r2SCAN predicts that an O atom (bonded to 2 In, 1 Ga and 1 Zn; 3.95 Å from the defect) at an O vacancy holding one H (charge -1; as H on metal; the missing O was bonded to 4 In; nearest metals In at 1.9 Å, In at 2.0 Å, In at 2.5 Å, In at 2.7 Å and Ga at 3.6 Å) in low-density amorphous InGaZnO4 (5.53 g/cm³) (remark: such values missed their lab check; a learned potential made the glass; metals trap two of the electrons, and in HSE06 such forms are almost never as stable as charge +1; includes a lasting rearrangement of the glass; the sign means little, as η is near 1) has a C_Q (e²qQ/h) of ¹⁷O of 2.47 MHz and an EFG asymmetry parameter η of 0.94.